Simulation summary

Calculations on monoclinic CuIr2O5 in Pc with r2SCAN yield a density of 10.49 g/cm³, an energy above competing phases of 35 meV/atom, a cohesive energy of 4.91 eV/atom and a states at Fermi level of 0.38 per eV per atom.